HfSiO4 (I41/amd), Sn on Hf's site, charge -1, spin 1/2, about D2d symmetry, nucleus: O with 1 Si at 1.61 Å, 1 Hf at 2.17 Å and 1 Sn at 2.20 Å, 2.2 Å from the atom with the most spin, mean of 4 alike | PBEsol on HSE06 geometries (remark: this charge is never the stable one) | isotropic part of the ¹⁷O hyperfine tensor: -95.3 MHz | ¹⁷O anisotropic HFCC A_aniso (A∥ = A_iso + 2A_aniso): -9.82 MHz | ¹⁷O quadrupolar coupling constant CQ: 3.07 MHz | Voronoi spin population of the atom: 0.073 electrons
GaN(10-10), with one F on each top Ga and one H on each top N, band of the antisymmetric Ga-N stretch of NH bonded to three Ga (11 modes per cell), 1.0 nm² cell | r2SCAN+rVV10 (remark: less sure, as it couples to atoms that were held) | min. harmonic freq. in the band: 564 cm-1 | highest harmonic frequency in the band: 620 cm-1